Simulation summary

Formula, Space group, Theory, Result
ordered Hf0.5Zr0.5Ge, Pmc2_1, r2SCAN, second-order elastic constant C44 76.9 GPa; second-order elastic constant C55 129 GPa; second-order elastic constant C66 46.1 GPa
C14H11ClF3N, P-1, r²SCAN+rVV10, second-order elastic constant C24 -2.4 GPa; second-order elastic constant C25 6.4 GPa; second-order elastic constant C26 -6.6 GPa; second-order elastic constant C34 -2.3 GPa; second-order elastic constant C35 5.5 GPa; second-order elastic constant C36 -4.9 GPa
W2CoP3, C2/m, r2SCAN, second-order elastic constant C11 413 GPa; second-order elastic constant C12 147 GPa; second-order elastic constant C13 107 GPa; second-order elastic constant C22 269 GPa; second-order elastic constant C23 139 GPa; second-order elastic constant C33 388 GPa
La1 Mg2 Ni2, C2/m, r2SCAN, second-order elastic constant C11 99.4 GPa; second-order elastic constant C12 54.9 GPa; second-order elastic constant C13 36.2 GPa; second-order elastic constant C22 73.1 GPa; second-order elastic constant C23 45.0 GPa; second-order elastic constant C33 105 GPa
Ba3ScIn4, P4/mmm, r2SCAN, second-order elastic constant C11 37.7 GPa; second-order elastic constant C12 28.2 GPa; second-order elastic constant C13 26.5 GPa; second-order elastic constant C33 56.0 GPa; second-order elastic constant C44 26.2 GPa; second-order elastic constant C66 30.0 GPa
Sc1 Sr1 Zn2, P4/mmm, r2SCAN, second-order elastic constant C11 69.1 GPa; second-order elastic constant C12 41.8 GPa; second-order elastic constant C13 29.1 GPa; second-order elastic constant C33 96.0 GPa; second-order elastic constant C44 27.6 GPa; second-order elastic constant C66 52.9 GPa
alpha-trizinc bis(orthophosphate), -, r2SCAN, second-order elastic constant C44 36.6 GPa; second-order elastic constant C55 23.8 GPa; second-order elastic constant C66 25.6 GPa; second-order elastic constant C15 -1.4 GPa; second-order elastic constant C25 -4.0 GPa; second-order elastic constant C35 -2.2 GPa
CaCuSiO4·H2O, P2_1/c, r2SCAN, second-order elastic constant C44 56.9 GPa; second-order elastic constant C55 35.3 GPa; second-order elastic constant C66 58.3 GPa; second-order elastic constant C15 2.9 GPa; second-order elastic constant C25 5.4 GPa; second-order elastic constant C35 -14.8 GPa